crystal  case  functional  remark  density of states at the Fermi level in cation plane 7 [per eV per cation]  density of states at the Fermi level in cation plane 8 [per eV per cation]
Pca2_1 ZrO2(001) ferroelectric capacitor with RuAl(110) top and bottom electrodes in short circuit  8 cation planes thick, CsCl-type RuAl strained to fit the film, abrupt single-domain model, polarization counted from cubic fluorite, polarized from bottom to top, with one O moved from the film's outermost layer into the electrode at the top interface, one per 80 Å², neutral cell, planes counted from the interface that the polarization points away from  r2SCAN+rVV10  not checked against measurements  0.0049  0.094
a shorted capacitor of polar (Pca21) Hf0.5Zr0.5O2 (001) between Mo(110) electrodes  8 cation planes thick, ordered alloy, bcc Mo strained to fit the film, abrupt single-domain model, polarization counted from cubic fluorite, polarized from bottom to top, with one added H atom in the top electrode, one per 79 Å², neutral cell, planes counted from the interface that the polarization points away from  r2SCAN+rVV10  not checked against measurements  0.0091  0.19
wurtzite Al0.67Sc0.33N(0001) thin-film capacitor with its top and bottom Mo(110) electrodes shorted together  8 cation planes thick, ordered alloy with zigzag chains of the rarer cation, bcc Mo strained to fit the film, abrupt single-domain model, polarized from bottom to top, with one N vacancy in the outermost layer at the bottom interface, one per 83 Å², neutral cell, planes counted from the interface that the polarization points away from  r2SCAN+rVV10  not checked against measurements  0.012  0.058